First-principles data

We ran RPBE//rev-vdW-DF2 on CH₃CC* dissociation to CH₂CC* + H* on the (110) face of Al-terminated D0₂₃ (ZrAl3-type) ZrAl₃ and found that its energy barrier for the surface reaction from the adsorbed initial state is 1.13 eV.
When the elementary step SiHF₃* → SiHF₂* + F* at the Co/Si-terminated (110) surface of CoSi₂ is calculated with RPBE//rev-vdW-DF2 (remark: it probably has a faster way to split), the energy barrier for the surface reaction from the adsorbed initial state is 1.28 eV and the energy of the activated complex relative to the reactant in the gas phase is 1.35 eV.
We ran RPBE//rev-vdW-DF2 on the reaction Ir(C2H4)2(Cp)* → Ir(C2H4)(Cp)* + C2H4* on Ir(111) precovered with 5.0 O per nm² (surface cell area 1.61 nm²) (remark: the reactant is unbound in this method, so this means little) and found that its energy barrier for the surface reaction from the adsorbed initial state is 1.58 eV.
When the reaction Ru(CH2CHCHCH2)(PhEt)* → Ru(cyclo[C(CHCH3)CHCHCHCHCH])(CH2CHCHCH2)* + H* on Ru(0001) precovered with 7.5 O per nm² (1.59 nm² cell, PhEt: ethylbenzene) is calculated with RPBE//rev-vdW-DF2 (remark: an adsorbate's ring lies on the surface, and has nearly left its metal; an adsorbed state may be short-lived; the reactant is unbound in this method, so this means little), the energy barrier for the surface reaction from the adsorbed initial state is 0.51 eV.
We ran r²SCAN+rVV10//rev-vdW-DF2 on the reaction SiHCH3* → CH3* + SiH* on Sc/Si-terminated ScSi(010) (axes c < a < b) (remark: the same calculation in rev-vdW-DF2 missed its lab check) and found that its energy barrier for the surface reaction from the adsorbed initial state is 0.55 eV.
When the reaction Mo(CH2CHCH2)Cp(CO)2* → Mo(CH2CCH2)Cp(CO)2* + H* on Mo(321) precovered with 1.8 (Cp) per nm² (surface cell area 1.67 nm²) is calculated with rev-vdW-DF2 (remark: this method missed its lab check on clean surfaces' barriers; an adsorbate's ring lies on the surface, and has nearly left its metal; it may split as it lands), the energy barrier for the surface reaction from the adsorbed initial state is 1.19 eV.
When SiH₄* dissociation into SiH₃* and H* on Si-terminated Mo₃Si(110) with 8.9 preadsorbed Cl atoms per nm² (surface cell area 1.35 nm²) is calculated with RPBE//rev-vdW-DF2 (remark: the layer rearranges into a higher form than its reference, and a lower one may exist), the energy barrier for the surface reaction from the adsorbed initial state is 2.08 eV, the reverse reaction barrier with respect to separately adsorbed products is 0.65 eV and the energy of the activated complex relative to the reactant in the gas phase is 2.12 eV.
We ran rev-vdW-DF2 on the Si₂Cl₆* → SiCl₂SiCl₃* + Cl* elementary reaction on Si-terminated NbSi₂ ((101̄2) facet) with an Cl precoverage of 7.8 per nm² (surface cell area 1.53 nm²) (remark: this method missed its lab check on clean surfaces' barriers; the surface itself rearranges; the layer rearranges into a lower form than its reference; counts from the reactant's rearranged layer; only an estimate, as no saddle converged) and found that its energy barrier for the surface reaction from the adsorbed initial state is 2.22 eV.